formula & system & functional & remark & result \\
\hline
Pca2_1 ZrO$_{2}$:(Al,Y) with 3.12% Al and 3.12% Y on the cation sublattice and 1.56% charge-compensating V_O on the O sublattice & stress-free, one quasi-random Zr30AlYO63 cell, uniform polarization reversal with the polar and spacer layers swapping roles & r2SCAN+rVV10 & - & transition-state volume per cation 34.21 Å3; computed VBM–CBM gap (at the transition state) 4.2 eV \\
layered hexagonal (held flat) Al0.75Sc0.25N with Y on 2.08% of the cation sites & stress-free, one quasi-random Al35Sc12YN48 cell & r2SCAN+rVV10 & - & V per cation 21.49 Å3; axial ratio 1.252 \\
polar orthorhombic (Pca21) Hf0.5Zr0.5O2 with Si on 6.25% of the cation sites & stress-free, one quasi-random Hf15Zr15Si2O64 cell, uniform polarization reversal with the polar and spacer layers swapping roles & r2SCAN+rVV10 & another path to the same state is lower & transition-state volume per cation 34.98 Å3; computed VBM–CBM gap (at the transition state) 4.9 eV \\
Al$_{0.83}$Sc$_{0.17}$N in the NaCl (B1) structure containing 8.33% gadolinium on the metal sites & stress-free, one quasi-random Al36Sc8Gd4N48 cell & r2SCAN+rVV10 & - & V per cation 18.96 Å3 \\
Sc-doped wurtzite AlN with Sc on 8.33% of cation sites & (0001) film at +2% biaxial strain, one quasi-random Al44Sc4N48 cell, uniform polarization reversal through the layered hexagonal structure & r2SCAN+rVV10 & - & transition-state volume per cation 19.21 Å3; axial ratio c/a at the transition state 1.348; computed VBM–CBM gap (at the transition state) 3.0 eV \\
polar orthorhombic (Pca21) Hf0.5Zr0.5O2 & (001) film at -3% biaxial strain, one quasi-random Hf16Zr16O64 cell, lowest unconstrained path found for polarization reversal in 32 formula units & r2SCAN+rVV10 & - & transition-state volume per cation 32.31 Å3; computed VBM–CBM gap (at the transition state) 4.5 eV \\
La-doped AlN in the planar-constrained layered hexagonal phase (8.33% overall cation substitution, dopants only in every other (0001) plane) & stress-free, Al44La4N48 cell & r2SCAN+rVV10 & - & V per cation 21.26 Å3; axial ratio 1.243 \\
ZB Al$_{0.67}$Sc$_{0.33}$N:Ca,O (8.33% of cations replaced by Ca, 8.33% of anions by O) & stress-free, one quasi-random Al28Sc16Ca4N44O4 cell & r2SCAN+rVV10 & - & V per cation 24.20 Å3 \\
O-doped rock-salt (Fm3̄m) Al$_{0.75}$Sc$_{0.25}$N with 12.5% O on the anion sublattice and 4.17% charge-compensating vacancies on the cation sublattice & stress-free, one quasi-random Al34Sc12N42O6 cell & r2SCAN+rVV10 & - & V per cation 18.07 Å3 \\
t-phase HfO$_{2}$ (P42/nmc) with 12.5% Sc (cation-site basis) and 3.12% compensating O vacancies (O-site basis) & clamped to the polar phase's (111) plane at -2% biaxial strain, in its own lowest orientation, one quasi-random Hf28Sc4O62 cell & r2SCAN+rVV10 & the tetragonal cell is distorted, and is tetragonal only on average & V per cation 32.58 Å3; mean in-plane stress (tensile positive) -2.5 GPa \\
polar orthorhombic (Pca21) ZrO2 with In on 6.25% of the cation sites and Ta on 6.25% of the cation sites & stress-free, one quasi-random Zr28In2Ta2O64 cell & r2SCAN+rVV10 & - & V per cation 33.80 Å3; mean polar shift of the anions from ideal fluorite positions 0.286 Å \\
Lu-doped wurtzite Al$_{0.83}$Sc$_{0.17}$N with Lu on 16.7% of cation sites & stress-free, one quasi-random Al32Sc8Lu8N48 cell & r2SCAN+rVV10 & - & V per cation 23.65 Å3; axial ratio 1.537; average internal parameter u 0.3936 \\